hybrid DFT (HSE06) predicts that Te substituting for P in zincblende GaP (F-43m) (most stable geometry for each charge state) (remark: not checked against measurements) has a formation energy change ΔE_form at the VBM for defect charge +1 and a -1.5% hydrostatic change in cell volume of 135 meV, a formation energy change ΔE_form at the VBM for defect charge +1 and a +1.5% hydrostatic change in cell volume of -131 meV, a formation enthalpy change of the defect in charge state +1 with -2% equibiaxial strain in the (001) plane, Fermi energy at the valence-band edge of 285 meV, a formation enthalpy change of the defect in charge state +1 with +2% equibiaxial strain in the (001) plane, Fermi energy at the valence-band edge of -64 meV, a strain-induced shift in formation energy for charge state q = +1 with EF at the valence band maximum, uniaxial stress along [110], ε = -1% of 110 meV and a strain-induced shift in formation energy for charge state q = +1 with EF at the valence band maximum, uniaxial stress along [110], ε = +1% of -16 meV. BEEF-vdW on rev-vdW-DF2 geometries gives an ordered monolayer of the phosphonic acid C6H6F9O3P (R-PO(OH)2 → RPO3H* + H*, R = 1H,1H,2H,2H-perfluorohexyl, H* on a surface anion) on clean monoclinic HfO2(001) (2.53 molecules/nm², 2 per cell) (remark: this kind of calculation missed its lab check; such changes were mostly too negative; the surface may rebuild to a lower form; protons moved, so the layer isn't quite the equation's product; includes a rearrangement of the surface) a coating-induced work function change Δφ from the vacuum level shift under flat-band conditions of -1.01 eV. r2SCAN+rVV10 gives the reaction O-Ni(C5H5)* + HCOOH → O-Ni(O2CH)* + CpH (co-reactant's ligand exchange; following O-H* + NiCp2 → O-Ni(C5H5)* + CpH; the grafted Ni is bonded to one O of the surface) on α-cristobalite SiO2(101) with 4.9 single silanols per nm² (1.63 nm² cell) (remark: this method missed its lab check on barriers; a barrierless path may exist; a higher saddle may lie on the way; a spin crossing wasn't calculated) an energy barrier measured from the adsorbed state of 0.97 eV, an ETS relative to separated reactants of 0.04 eV and an activation energy of the reverse reaction starting from the adsorbed products of 0.75 eV. r2SCAN+rVV10//rev-vdW-DF2 predicts that the elementary step CF3C(O)O* → CF2C(O)O* + F* on F-covered Ir(111) with 7.8 preadsorbed F atoms per nm² (simulation cell of 1.03 nm² in the surface plane) (remark: not checked against measurements) has an energy change of the surface reaction, each species adsorbed on its own of 0.86 eV. LAK on r2SCAN geometries predicts that an O atom (bonded to 3 In and 1 Ga at 1.98 to 2.47 Å) in amorphous multicomponent oxide with In, Ga and Zn cations in a mole ratio of 2:3:1 (quenched sample no. 3, free of defects) (remark: such values missed their lab check; a learned potential made the glass) has a ¹⁷O NMR quadrupolar coupling parameter C_Q of 2.76 MHz. PBEsol ΔSCF on r2SCAN+rVV10 geometries gives a C atom (bonded to 2 H, and to O and Al of the surface) of intact adsorbed CH2 on bare (0001) surface of α-Al2O3 (surface coverage 0.73 nm⁻²) an EB(C 1s) (adsorbate-free surface E_vac = 0, calibrated to one experimental line) of 289.81 eV. r2SCAN+rVV10//rev-vdW-DF2 gives I loss from TaI2* to give TaI* and I* on the Al-terminated (110) facet of Al3Ta already carrying 9.3 C adatoms per nm² (simulation cell of 1.4 nm² in the surface plane) (remark: the same calculation in rev-vdW-DF2 missed its lab check on clean surfaces' barriers; the surface itself rearranges; the layer rearranges into a lower form than its reference; the layer has a lower arrangement that the search missed; counts from the reactant's rearranged layer; the top may be too high, as its layer is in a higher form than the reactant's; the search may have missed a lower arrangement of the layer; may include a further rebuilding of the surface) an ETS − E(separately adsorbed products) of 1.11 eV. RPBE gives Cl at the (11-23)[1-100] symmetric tilt grain boundary in hcp Ru (one solute atom per 0.83 nm²) (remark: the same calculation in r2SCAN missed its lab check) an E_seg at the most favorable segregation site, relative to a substitutional site in bulk Ru (negative if bound) of -2.00 eV.